With r2SCAN+rVV10, we obtain for a surface O atom (bonded to H and 2 Hf; 0.2 Å above the adsorbate-free surface's top heavy atom) beside reacted HCOOH (split into CHO2 (on Hf) and H (on O)) on clean monoclinic HfO2(001) surface (adsorbate coverage of 0.95 per nm²) (remark: the surface is metastable, as it has a lower form; other products may be lower) a bond length O-H of 0.96 Å, a shortest bond length O-Hf of 2.11 Å and a longest bond length O-Hf of 2.13 Å.

With r2SCAN on HSE06 geometries, we obtain for a Ru dopant on a Zr site in monoclinic zirconia in P21/c (charge 0, spin 1, about C1 symmetry, nucleus: O with 1 Ru at 1.89 Å and 2 Zr at 2.11 to 2.21 Å, 1.89 Å from the atom with the most spin) (remark: in a test radical the isotropic part was over 25% off the all-electron value) an isotropic ¹⁷O hyperfine coupling a of -11.8 MHz and an axial ¹⁷O hyperfine coupling b (A∥ = a + 2b) of 7.23 MHz.